DFT results

Q: What does r²SCAN+D3(BJ)-ATM give for the (001) surface of TaTi2O6 [P42/mnm] (8.9 Å film)?
A: The electron affinity is 3.36 eV.